DFT results

compound; space group; case; functional; remark; result
surface-bound CH2OH on silicon-terminated tetragonal MoSi2(112); -; -; rev-vdW-DF2; this method missed its lab check; ΔE_form with CH4, H2O and H2 gases as the energy reference 0.64 eV
Al(CH3)F* → AlF* + CH3* on Al-terminated Al3Ta(110); -; -; r2SCAN+rVV10//rev-vdW-DF2; this method puts whole depositions too far uphill; surface reaction energy ΔE, each adsorbate in its own cell 1.04 eV
isolated neutral Y–Os atom pair; -; lowest electronic state found, classical scattering, repulsive part of the potential, vs. center-of-mass energy; scalar-relativistic MP2; "not checked against measurements; far from CCSD(T), as second order isn't enough"; "transport cross section at 100 eV 4.77 Å²; transport cross section at 300 eV 3.24 Å²; transport cross section at 1000 eV 1.91 Å²"
hydrogen-terminated Si(110) surface; -; band of the bend of SiH bonded to three Si (4 modes per cell) at the reacting site before the step H* + H* → H2(g) (at two bonded surface atoms (Si-H and Si-H)), in-plane cell area of 1.3 nm²; PBEsol; -; intensity-weighted ⟨ν̃_harm⟩ 595 cm-1
In2O3 in the amorphous phase; -; "O atom (bonded to 4 In; 3.85 Å from the defect) at an O vacancy holding one H (charge +1; as H on metal; the missing O was bonded to 4 In; nearest metals In at 2.0 Å, In at 2.1 Å, In at 2.4 Å, In at 2.4 Å and In at 3.7 Å)"; LAK on r2SCAN geometries; "such values missed their lab check; a learned potential made the glass; the sign means little, as η is near 1"; electric quadrupole coupling constant C_Q of the O-17 nucleus 1.38 MHz
decomposition of adsorbed Ru(CO)2 to adsorbed Ru(CO) and adsorbed CO on Ru(0001) with 11.8 preadsorbed O atoms per nm²; -; in-plane cell area 1.02 nm²; harmonic transition-state theory on r2SCAN+rVV10//rev-vdW-DF2; "the same calculation in rev-vdW-DF2 missed its lab check on clean surfaces' barriers; the barrier may be too high, as the path starts above the reactants' lowest state; the saddle has no imaginary mode on a rigid slab; the barrier may be too low, as DFT didn't follow the whole path"; "log10 kf(200 °C) in s⁻¹ 4.2; log10 kf(300 °C) in s⁻¹ 5.6; log10 kf(400 °C) in s⁻¹ 6.6; lg(k_rev/s⁻¹) at 300 °C, site-normalised, unit coverages 5.4"
Si2Zr; Cmcm; Co(Si), 4c Si position, closest atom Si at 2.39 Å; r2SCAN + defect scattering theory; "not checked against measurements; it's magnetic in only some functionals"; "Δρ0,avg/c in the dilute limit 33.4 μΩ cm per at.%; a-axis residual resistivity per atomic percent in the dilute limit 26.5 μΩ cm per at.%; residual resistivity increase per at.% of defects along [010], dilute limit 55.0 μΩ cm per at.%; c-axis residual resistivity per atomic percent in the dilute limit 18.7 μΩ cm per at.%"
wurtzite OZn; P6_3mc; Vac(O)-Vac(Zn) pair, charge 0, atom: O with 3 Zn at 1.88 to 1.89 Å, 2.1 Å from the defect; HSE06 ΔSCF on r2SCAN geometries; such values missed their lab check; O 1s XPS chemical shift relative to the defect-free host -1.23 eV
gas-phase dissociation CoCp(C2H4)⁺ → Co(C2H4)⁺ + Cp; -; -; ωB97M-V//ωB97X-D3(BJ); not checked against measurements; dissociation energy (T = 0 K) 3.24 eV
bare α-Al2O3(0001); -; ordered monolayer of the alcohol C8H18O (R-OH → RO* + H*, R = octyl, H* on a surface anion); BEEF-vdW on rev-vdW-DF2 geometries; "this kind of calculation missed its lab check; at one density or more, protons moved, so the layer isn't quite the equation's product; at one density or more, a surface atom has sunk, which raises the work function, and another form may be as low"; packing density with the lowest energy per molecule among 2.56, 3.41 and 5.11 5.11 molecules/nm²
amorphous oxide with a metal composition of In:Ga:Zn = 2:2:1; -; "In atom (neighbours O at 2.16, 2.17, 2.23, 2.25 and 2.34 Å; H at 1.84 Å; nearest metal Ga at 3.19 Å; 1.84 Å from the defect) at interstitial H (charge -1; as H on metal; nearest metals In at 1.8 Å, In at 1.9 Å, Ga at 2.7 Å, Ga at 3.2 Å and In at 3.4 Å)"; r2SCAN ΔSCF; "not checked against measurements; a learned potential made the glass; usually not the lowest form at this charge; without the cell's charged background, about 0.2 eV higher per unit of positive charge"; In 3d core-level binding energy shift relative to the In average in the defect-free film -0.34 eV
m-HfO2; -; F(O), O sublattice position coordinated by 3 Hf atoms, mean separation 2.08 Å, total spin magnetization 0 μB (charge state +1), 1 μB (charge state 0); HSE06; "from an extrapolated curve; such barriers missed their lab check, and real ones can be far lower"; "classical electron trapping barrier from configuration-coordinate potential energy curves, defect charge +1 before capture 0.11 eV; non-radiative electron-capture barrier by Marcus theory, starting from charge state +1 0.13 eV"